Computed values

| crystal | symmetry | theory | near-Fermi-level density of states (DOS, window half-width ≈ 0.4 eV) [states/eV per atom] |
|---|---|---|---|
| Ca-Ga-Al compound Ca2GaAl | Cmcm, no. 63 | DFT-r2SCAN | 0.558 |
| Ca-Pt-Pd-Ga compound CaPtPdGa2 | I-4m2, no. 119 | DFT (LDA) | 0.486 |